Simulation summary

- Ti3NbN4 (I4/mmm), (100) surface, 10.7 Å film: PBE ⟨d_NN⟩ 2.089 Å, slab thickness between the outermost nuclei 8.862 Å, shortest interatomic distance d_min 2.022 Å
- (110)-oriented RuGe surface (No. 221), t_film = 17.0 Å: r2SCAN ⟨d_NN⟩ 2.560 Å, slab thickness between the outermost nuclei 15.12 Å, shortest interatomic distance d_min 2.488 Å
- (0001)-oriented hafnium(IV) carbide surface (No. 194), t_film = 9.3 Å: PBE ⟨d_NN⟩ 2.221 Å, slab thickness between the outermost nuclei 6.811 Å, shortest interatomic distance d_min 2.219 Å
- (100)-oriented PdNiGe2 surface (No. 31), t_film = 3.6 Å: PBE ⟨d_NN⟩ 2.480 Å, slab thickness between the outermost nuclei 2.728 Å, shortest interatomic distance d_min 2.480 Å
- BeZrB, thin (11-20)-oriented layer, thickness ≈ 8 Å, indices referred to the ordered cell, Ga substituted for the outermost Be: PBEsol ⟨d_NN⟩ 2.107 Å, vertical height h between the lowest and highest atoms 7.710 Å, d_NN between a substituted site and the rest of the film 2.109 Å
- rock-salt NaF (Fm-3m), (001) surface, 11.4 Å film: r2SCAN ⟨d_NN⟩ 2.283 Å, slab thickness between the outermost nuclei 9.168 Å, shortest interatomic distance d_min 2.278 Å
- Ga2AlP3 (Imm2), (100) surface, 5.8 Å film: PBEsol ⟨d_NN⟩ 2.337 Å, slab thickness between the outermost nuclei 4.269 Å, shortest interatomic distance d_min 2.318 Å
- (11-20)-oriented elemental magnesium surface (No. 166), t_film = 9.6 Å: PBE ⟨d_NN⟩ 3.140 Å, slab thickness between the outermost nuclei 7.969 Å, shortest interatomic distance d_min 3.115 Å
- hcp Hf (P63/mmc), (10-10) surface, 8.3 Å film: PBE ⟨d_NN⟩ 3.075 Å, slab thickness between the outermost nuclei 6.237 Å, shortest interatomic distance d_min 3.073 Å
- (11-20)-oriented IrCoSi4 surface (No. 166), t_film = 5.8 Å: PBE ⟨d_NN⟩ 2.311 Å, slab thickness between the outermost nuclei 3.843 Å, shortest interatomic distance d_min 2.253 Å
- (10-10)-oriented CoNi2Al3 surface (No. 164), t_film = 10.5 Å: PBEsol ⟨d_NN⟩ 2.408 Å, slab thickness between the outermost nuclei 9.239 Å, shortest interatomic distance d_min 2.309 Å
- CoB, (100) film, about 8 Å thick, with Mn for the outermost Co: PBE ⟨d_NN⟩ 1.932 Å, vertical height h between the lowest and highest atoms 7.014 Å, d_NN between a substituted site and the rest of the film 2.088 Å